Computed values

Ni on the Mg site in rock-salt MgO (charge +1, spin 1/2, about D4h symmetry, nucleus: Ni with 6 O at 1.94 to 2.13 Å, part of the defect and with the most spin) was studied in HSE06 hybrid DFT (remark: transition-metal guests' couplings missed their lab check; much of the isotropic part may be the PAW potential's error; the orbital term is left out, and may be large), where its ⁶¹Ni principal hyperfine coupling constant of smallest magnitude equals -89.1 MHz, its principal component of A(⁶¹Ni) with the second-largest absolute value equals 119 MHz, its ⁶¹Ni principal hyperfine coupling constant (largest in magnitude) equals 119 MHz and its core-polarization contribution to the ⁶¹Ni isotropic hyperfine coupling constant equals 93.5 MHz.